- GaLa2Pt in No. 38: PBEsol Poisson's ratio (Hill average) 0.424, longitudinal speed of sound in a polycrystal 3.114 km/s, transverse speed of sound in a polycrystal 1.134 km/s, elastic Debye temperature 130.5 K
- Sr3La4O9 in R32: r²SCAN lowest optical phonon at the zone centre (negative if imaginary) -58.29 cm⁻¹, mean electronic relative permittivity 3.804, long-wavelength refractive index (mean over directions) 1.950, birefringence (extraordinary less ordinary index) -0.004
- C4MoTi2Zr in No. 47: PBEsol elastic Debye temperature 823.1 K
- As2GaIn3P2 in No. 156: mBEEF formation energy -0.3 eV per atom